First-principles data

With HSE06 on r2SCAN geometries, we obtain for an In atom (bonded to 6 O; 3.40 Å from the defect) at an O vacancy holding one H (charge -1; as H on metal; the missing O was bonded to 3 Ga; nearest metals Ga at 1.9 Å, Ga at 2.4 Å, Ga at 2.5 Å, Ga at 2.7 Å and Zn at 3.4 Å) in amorphous InGaZnO4 (cooled at 3 K/ps) (remark: such values missed their lab check, which had only other elements; a learned potential made the glass; it may ionize in a larger cell; metals trap two of the electrons, and in HSE06 such forms are almost never as stable as charge +1) a QCC C_Q for In-115 of -227 MHz.